Calculations on an O atom (bonded to 1 Ga and 2 Zn; 3.25 Å from the defect) at interstitial H (charge -1; as a hydroxyl; nearest metals Zn at 2.2 Å, Zn at 2.3 Å, Zn at 2.4 Å, Zn at 2.5 Å and Zn at 2.8 Å) in amorphous Ga-Zn-O with Ga:Zn = 1:1 with r2SCAN (remark: such values missed their lab check; a learned potential made the glass; metals trap two of the electrons; includes a lasting rearrangement of the glass) yield a ¹⁷O C_Q of 3.93 MHz and a quadrupolar asymmetry parameter η_Q of 0.19.
With optB86b-vdW on r2SCAN geometries, we obtain for zinc diffusing by the vacancy mechanism in tetragonal Ti2CN in I41/amd, no. 141 (alloy with ordered site occupancy, diffusing atom at a Ti lattice site, forming a pair with a missing Ti atom) (remark: the same calculation in r2SCAN missed its lab check; diffusion in real samples may be far faster) an E_a for diffusion, equilibrium c_v, vs. bulk Ti of 9.74 eV.
With r2SCAN, we obtain for interfacial diffusion of Sn at the Rh(111)/α-quartz SiO2(0001) coincidence interface with O termination (commensurate 13:4 interface supercell, rotated 13.9°, SiO2 strained -1.5%/-1.5%) (remark: this method missed its lab check; an idealized interface) a migration energy of the Sn–vacancy pair on Rh sites along [-101] of 2.27 eV and a migration energy of the Sn–vacancy pair on Rh sites along [1-21] of 2.27 eV.
Calculations on the reaction Ni(PF3)2* + PF3(g) → Ni(PF3)3* at the added Ni atom (originally bonded to 3 Ni) on Ni(111) with an adatom (1.30 nm² cell) with RPBE//r2SCAN+rVV10 (remark: not checked against measurements; a state may be metastable) yield a reaction energy for uptake of the ligand of -0.23 eV.
Calculations on diffusion of the pair of substitutional Si and a vacancy on Al sites along the Σ5 (310)[001] symmetric tilt grain boundary in L12 Al3Sc with r2SCAN (remark: not checked against measurements) yield a migration energy barrier in the [001] direction of 1.62 eV, a migration energy barrier in the [1-30] direction of 2.27 eV, a lowest activation energy for migration along the boundary minus that in the bulk of 0.45 eV and a migration barrier in the easiest direction minus the bulk's, plus the segregation energy of -1.17 eV.
With HSE06 on r2SCAN geometries, we obtain for an In atom (bonded to 5 O; to 6 O without the defect; 2.15 Å from the defect) at an O vacancy (charge 0; the missing O was bonded to 1 In, 1 Ga and 1 Zn; nearest metals Ga at 1.4 Å, Zn at 1.6 Å, In at 2.1 Å, Zn at 3.3 Å and Zn at 3.4 Å) in amorphous indium gallium zinc oxide with an atomic ratio of In:Ga:Zn = 5:1:3 (remark: such values missed their lab check, which had only other elements; a learned potential made the glass) a ¹¹⁵In NQCC (C_Q) of 266 MHz.
With r2SCAN+rVV10 on rev-vdW-DF2 geometries, we obtain for an ordered monolayer of the carboxylic acid C7H5F9O2 (R-COOH → RCOO* + ½ H2, R = 1H,1H,2H,2H-perfluorohexyl) on pristine Mo(110) (1-molecule cell, 2.86 molecules/nm²) (remark: not checked against measurements; a carboxylate has bent over, and binds through its carbon too) a SAM formation energy per molecule vs the unfunctionalized surface and gas-phase precursor (negative if exothermic) of -2.90 eV.
With HSE06 ΔSCF on r2SCAN+rVV10 geometries, we obtain for a surface Al atom (bonded to 5 O, and to Cl of the adsorbate; 1.6 Å below the adsorbate-free surface's top heavy atom) beside reacted SiH2Cl2 (split into ClH2Si (on O) and Cl (on Al)) on hydroxylated α-Al2O3(1-102), with 4.1 terminal OH and 4.1 bridging OH per nm² (coverage 0.82 per nm²) (remark: its lab check passed, but had no case like this; its calibration, in a metal, may not carry over; other products may be lower) an Al 2p3/2 binding energy (referenced to the vacuum level of the adsorbate-free surface, calibrated to one measured line) of 79.24 eV.
With RPBE//rev-vdW-DF2, we obtain for H2O adsorbed on (10-15)-oriented ruthenium after prior adsorption of 1.8 C₅H₅ groups per nm² (surface cell area 1.69 nm²) (remark: the same calculation in rev-vdW-DF2 missed its lab check on clean surfaces; the clean surface's cell may differ in width) a change in adsorption energy relative to the clean surface (positive = weaker binding) of 0.21 eV.
With r2SCAN ΔSCF, we obtain for an O atom (neighbours Ga at 1.85 Å (which has 3 O), Ga at 1.92 Å (4 O), Ga at 2.05 Å (5 O); 2.36 Å from the defect) at an O vacancy holding one H (charge +1; as H on metal; the missing O was bonded to 3 Ga; nearest metals Ga at 1.7 Å, Ga at 2.1 Å, Ga at 2.2 Å, Ga at 3.4 Å and Ga at 3.6 Å) in amorphous In-Ga-O with In:Ga = 1:5 (remark: not checked against measurements; a learned potential made the glass; the structure isn't a minimum in HSE06; without the cell's charged background, about 0.2 eV higher per unit of positive charge) an O 1s BE shift vs. mean O BE of the defect-free film of 0.34 eV.
With LAK on r2SCAN geometries, we obtain for cubic BN (F-43m) with Ge on 1.56% of the B sites (1.3×10²¹ cm⁻³) (periodic array of neutral dopants, at the undoped r2SCAN lattice, no spin-orbit coupling) (remark: not checked against measurements) a number of free electrons per dopant atom of 1.
With r2SCAN, we obtain for silver diffusing by the vacancy mechanism in orthorhombic TiSi2 in Cmcm, no. 63 (replacing silicon, paired with a silicon vacancy, axes a < c < b, rich limits from the pure elements or spontaneous vacancy formation, competing compounds not considered) (remark: this method missed its lab check; diffusion in real samples may be far faster) an activation energy of diffusion with equilibrium vacancies, Ti-rich of 1.04 eV and an activation energy of diffusion with equilibrium vacancies, Si-rich of 1.75 eV.
With r2SCAN ΔSCF on r2SCAN+rVV10 geometries, we obtain for a surface Co atom (bonded to 9 Co, and to Cl and Ge of the adsorbate; 0.1 Å above the adsorbate-free surface's top heavy atom; one of 2 alike) beside reacted GeCl4 (split into Ge (on Co) and 4 × Cl (on Co)) on pristine Co(0001) (surface coverage 1.19 nm⁻²) (remark: its lab check passed, but had no case like this; other products may be lower; about the mean of a spin-split line) an E_B(Co 2p3/2) − E_B(substrate Co 2p3/2) of -0.15 eV, a ΔBE_initial(Co 2p3/2) vs. substrate peak of -0.16 eV and a final-state term of ΔE_B(Co 2p3/2) relative to the substrate peak of 0.01 eV.
Calculations on an O atom (bonded to 1 In, 1 Ga and 1 Zn; 2.92 Å from the defect) at interstitial H (charge +1; as a hydroxyl; nearest metals In at 2.6 Å, In at 2.7 Å, In at 2.7 Å, Ga at 2.8 Å and In at 3.0 Å) in amorphous indium gallium zinc oxide with an atomic ratio of In:Ga:Zn = 3:2:1 with LAK on r2SCAN geometries (remark: such values missed their lab check; a learned potential made the glass) yield a ¹⁷O C_Q of -3.31 MHz.
Calculations on an In atom (bonded to 6 O; 2.94 Å from the defect) at an O vacancy with one H 2.7 Å away (charge -1; as H on metal; the missing O was bonded to 2 In and 1 Ga; the metals nearest to the vacant site are In at 1.5 Å, Ga at 1.7 Å, In at 2.9 Å, Zn at 3.2 Å and In at 3.3 Å) in amorphous indium gallium zinc oxide with an atomic ratio of In:Ga:Zn = 3:1:1 with r2SCAN (remark: such values missed their lab check, which had only other elements; a learned potential made the glass; metals trap two of the electrons, and in HSE06 such forms are almost never as stable as charge +1; includes a lasting rearrangement of the glass) yield a ¹¹⁵In NQCC (C_Q) of 178 MHz and a quadrupolar asymmetry parameter η_Q of 0.54.
With r2SCAN+rVV10 with HSE06 band edges, we obtain for scandium replacing arsenic (ScAs) in alpha-As2Se3 (4e position, CN = 3 (Se), average neighbour distance 2.42 Å) a ZPL position for hole capture by a center of charge -1 of 1.71 eV, a relaxation energy for hole capture in charge state -1 of 0.54 eV, a mean phonon energy of the q → q + 1 hole-capture transition with q = -1 of 13 meV, a Huang–Rhys factor (lower bound) for hole capture in the -1 charge state of 40.7, a classical barrier for nonradiative hole capture in charge state -1 of 0.65 eV and a photoluminescence linewidth at 300 K for recombination of a valence-band hole with the defect in charge state -1 of 0.40 eV.